DFT results

[DFT-HSE06] MgTe3 (P-421m), (100) surface, 3.9 Å film: conduction band minimum below the vacuum level = 3.74 eV
[PBE+D3(BJ)] alpha-OSn, 2D slab, 1L nanosheet: conduction band minimum below the vacuum level = 2.36 eV; vs expt.: OSn (P4/nmm): electron affinity = 3.8 eV (printed film about 4 nm thick, UPS)